Calculated properties

r2SCAN predicts that one impact of a neutral 25 eV Ar atom on chlorinated monoclinic HfO2(-111), with 2.3 terminal Cl and 6.9 bridging Cl per nm² (incident along the normal, on a line that passes 0.48 Å from Cl 1.1 Å above the top and 1.72 Å from Hf 0.6 Å below the top, slab at 0 K, at the moment of the greatest force on the projectile) (remark: not checked against measurements; one trajectory, not a mean) has a potential energy relative to the slab at rest and the projectile at infinity of 11.61 eV.

r²SCAN+rVV10 on r²SCAN geometries predicts that one impact of a neutral 25 eV Ar atom on hydrogen-terminated silicon (100) in the 2×1 reconstruction (one H at each end of every dimer) (incident along the normal, aimed at a point 0.1 Å from the middle of the widest gap between the top atoms, on a line that passes 1.91 Å from Si 1.2 Å below the top and 0.15 Å from Si 2.5 Å below the top, slab at 0 K, at the moment of the greatest force on the projectile) (remark: not checked against measurements; one trajectory, not a mean) has a potential energy relative to the slab at rest and the projectile at infinity of 13.55 eV.

RPBE on r²SCAN geometries predicts that one impact of a neutral 6.8 eV Xe atom on clean (111)-oriented platinum surface (θi = 45° from the normal, impact parameters b1 = 1.53 Å and b2 = 1.54 Å (both top-layer Pt), Ts = 0 K, at F_max on the projectile) (remark: not checked against measurements; one trajectory, not a mean) has a potential energy relative to the slab at rest and the projectile at infinity of 3.25 eV.

PBEsol on r²SCAN geometries predicts that one impact of a neutral 25 eV He atom on bare W(100) (incident along the normal, on a line that passes 1.08 Å from W at the top and 1.44 Å from W 1.5 Å below the top, slab at 0 K, at the moment of the greatest force on the projectile) (remark: not checked against measurements; one trajectory, not a mean) has a potential energy relative to the slab at rest and the projectile at infinity of 17.08 eV.